We ran the study of adsorption in BEEF-vdW (on RPBE's structures) on the (100) surface of Hf3Zr6N in Cmc21 (slab: large) and found that its standard deviation of the fluorine adsorption energy over the BEEF-vdW ensemble is 0.25 eV.